First-principles data

Compound	Symmetry	System	Functional	Remark	Result
SrMnTeO6	P312	-	PBEsol	-	formation energy -1.89 eV/atom
zircon-type HfSiO4	-	-	SCAN	-	computed direct gap Eg,dir 6.317 eV
Pd2PSb2Cl	P2_1	-	PBEsol	-	volume per atom 20.0 Å^3/atom
iron tungsten phosphide FeWP2	P6_3/mmc	-	PBEsol+DMFT	-	largest long-lived d-shell local moment in the paramagnetic state 0.375 μB; largest instantaneous d-electron local moment 1.663 μB; mass enhancement m*/m 1.378
Y2Rh2Co intermetallic	Immm	at 15 GPa	PBEsol	-	near-Fermi-level density of states (DOS, window half-width ≈ 0.2 eV) 0.968 states/eV per atom; spin polarization near the Fermi level -46.39 %; max. atomic spin moment ms 0.878 μB
B5Al3PSb7	Pmm2	under uniaxial strain of -2.4% in the [100] direction	WC	-	near-Fermi-level density of states (DOS, window half-width ≈ 0.4 eV) 0.101 states/eV per atom
magnesium platinum boride Mg2Pt4B	Cmmm	(001) biaxial strain, ε = -3%	PBEsol	-	volume per atom 14.2 Å^3/atom
TiZnGa2 intermetallic	P4/mmm	-	PBEsol	-	near-Fermi-level density of states (DOS, window half-width ≈ 0.2 eV) 0.281 states/eV per atom; average Fermi velocity 6.750 10⁵ m/s; isotropic shear modulus μ (Hill approximation) 75.23 GPa; E_VRH 186.0 GPa; second-order elastic constant C11 214.9 GPa; second-order elastic constant C12 66.93 GPa
NaBaHgBi intermetallic	F-43m	+1.5% biaxial strain parallel to (111), zero out-of-plane strain	vdW-DF-C09	doubtful	conduction-band effective mass 0.28 mₑ
ScSCl	R3m	-	HSE06+D3	-	density ρ 2.113 g/cm³; mean nearest-neighbor separation 2.335 angstrom; lattice parameter a 4.059 angstrom; c-axis lattice parameter 18.58 angstrom; average Sc-site bond length (4 nearest neighbors) 2.427 angstrom
KTlI2	R-3m	at 2 GPa	vdW-DF-cx	-	conduction-band effective mass 0.37 mₑ
zinc tungsten nitride ZnWN2	P6_3/mmc	-	r2SCAN	-	computed direct gap Eg,dir 1.798 eV
tantalum niobium nitride TaNbN	Cm	-	PBEsol	-	near-Fermi-level density of states (DOS, window half-width ≈ 0.2 eV) 0.366 states/eV per atom
chromium platinum fluoride CrPtF6	P-1	ferromagnetic	PBEsol	-	max. atomic spin moment ms 2.228 μB
AuAg2Bi4	C2/m	on the lattice of AuAg2Sn4	PET-OMAD-S (machine-learned potential)	-	isotropic shear modulus μ (Hill approximation) 12.08 GPa; E_VRH 35.08 GPa; Poisson's ratio (Voigt–Reuss–Hill average) 0.452; longitudinal wave speed cL in a polycrystal 3.236 km/s; S-wave velocity of the polycrystalline material 0.960 km/s; elastic Debye temperature θD 115.2 K
LiZrRhPb intermetallic	F-43m	-	HSE06	-	lattice parameter a 6.493 angstrom; density ρ 9.907 g/cm³; mean nearest-neighbor separation 2.812 angstrom